Computed values

| Formula | Case | Functional | Remark | ⁵¹V nuclear quadrupole coupling constant (NQCC) [MHz] |
|---|---|---|---|---|
| hafnon (hafnium silicate) | vanadium on the hafnium site, charge -1, spin 1, about Cs symmetry, nucleus: V with 7 O at 2.01 to 2.28 Å, part of the defect and with the most spin | PBEsol on HSE06 geometries | not checked against measurements | 8.56 |
| 4H-silicon carbide | pair made of sulfur on the carbon site and vanadium on the silicon site, 4H polytype, charge +2, spin 1/2, on the quasi-cubic site of C and the quasi-cubic site of Si, about Cs symmetry, nucleus: V with 4 C at 1.88 to 2.33 Å, 1 S at 2.38 Å and 1 Si at 2.61 Å, part of the defect and with the most spin | r2SCAN on HSE06 geometries | not checked against measurements | 6.38 |